{"formula": "hexagonal AuScO2", "sg": "P63/mmc", "xc": "r2SCAN", "mass density [g/cm^3]": 8.24, "energy relative to the most stable decomposition products [meV/atom]": 17, "energy of cohesion [eV per atom]": 5.71}